Within r²SCAN, the (110) facet of Cr3Ni2C in #213 is found to have a surface energy of 2.4 J/m2.
Within r2SCAN+rVV10, CdGaAsO in #29 is found to have a volume of 18 Å³/atom.
Within r²SCAN, cesium perchlorate in #125 is found to have a calculated band gap of 6.2 eV.
Within r²SCAN, the (112) facet of Nb2MnB4 in #71 is found to have a surface energy of 2.5 J/m2.
CrRuSbO7 in #7 was studied in r2SCAN+U+rVV10, where its formation energy equals -1.5 eV/atom.
Within r²SCAN, Nb2MnB2 in #127 is found to have a net magnetic moment of 0.0 μB/atom.
BaTa3Zn5 in #187 was studied in r²SCAN, where its density equals 9.19 g/cm³, its energy above competing phases equals 44 meV/atom, its cohesive energy equals 3.83 eV/atom and its states at Fermi level equals 0.54 per eV per atom.
Within r2SCAN+rVV10, Ca38Mn7Bi15N15 in #123 is found to have a largest atomic moment of 3.70 μB, a magnetisation of 0.00 T and a lead of parallel spins over the best other order of -208 meV per magnetic atom.
In experiments on NiSi (Pnma), the density is 5.92 g/cm³. B31 nickel monosilicide was studied in r²SCAN, where its density equals 6.06 g/cm³, its cohesive energy equals 5.14 eV/atom and its states at Fermi level equals 0.248 per eV per atom.
Within GGA-PBEsol, Y3Fe4Ni2Ge6 in #139 is found to have a net magnetic moment of 0.0 μB/atom.
Within r²SCAN, (NH4)3Ta3Cl10 in #166 is found to have a density of 3.24 g/cm³, an energy above competing phases of -6 meV/atom and a cohesive energy of 3.81 eV/atom.
Within HSE, AgMg2F6 in #12 is found to have a calculated least direct gap of 2.76 eV.
CuAlO(AsO4) in #62 was studied in r2SCAN+U, where its shear modulus equals 44 GPa and its Young's modulus equals 116 GPa.
Within r²SCAN, OsTe2 in Pnnm is found to have a calculated band gap of 0.8 eV.
NaAgCuAuS2 in #14 was studied in r²SCAN, where its density equals 6.40 g/cm³, its energy above competing phases equals 25 meV/atom and its cohesive energy equals 3.35 eV/atom.
When MgTi2O4 (spinel, Fd-3m) is measured, the density is 4.05 g/cm³ (pycnometry). MgTi2O4 in R3m was studied in r²SCAN, where its density equals 4.01 g/cm³, its energy above competing phases equals 20 meV/atom, its cohesive energy equals 6.30 eV/atom and its states at Fermi level equals 0.33 per eV per atom.
Within HSE, Ba4As2Te in I-42d is found to have a calculated least direct gap of 1.76 eV.
The (001) facet of Ni2Pd3 in #139 was studied in r²SCAN, where its work function equals 4.9 eV.
Within DFT-LDA, Ti5W in #12 is found to have a bulk modulus of 143 GPa.
Within r2SCAN+U, BaSrCu2O4 in #134 is found to have a bulk modulus of 119 GPa.
Within r2SCAN+rVV10, MoNSeO7 in P21 is found to have a calculated least direct gap of 2.02 eV.
Within r2SCAN+U, SrBiCoSbO6 in #7 is found to have a largest atomic moment of 2.61 μB and a lead of parallel spins over the best other order of -8 meV per magnetic atom.
The (321) facet of Cu3V4O12 in #204 was studied in r²SCAN, where its surface energy equals 0.7 J/m2.
Within r²SCAN, Ra2Ba3AuSb3 in P63/mcm is found to have a density of 6.41 g/cm³, an energy above competing phases of 2 meV/atom and a cohesive energy of 3.41 eV/atom.